Calculated properties

Task: estimate the r²SCAN ΔSCF on r²SCAN+rVV10 geometries result for a surface Ru atom (bonded to 9 Ru, and to Si and I of the adsorbate; 0.1 Å above the adsorbate-free surface's top heavy atom) beside reacted SiH2I2 (split into Si (on Ru), 2 × H (on Ru) and 2 × I (on Ru)) on Ru(0001) (clean surface) (coverage 0.99 per nm²) (remark: its lab check passed, but had no case like this; other products may be lower).
Answer: Ru 3d5/2 binding energy (referenced to the Fermi level, calibrated to one measured line) 279.69 eV, binding energy offset of the ruthenium 3d5/2 photoemission peak from the substrate's own peak -0.30 eV, initial-state contribution to the Ru 3d5/2 core-level shift relative to the substrate peak -0.30 eV and final-state component of the Ru 3d5/2 CLS (referenced to the substrate line) 0.00 eV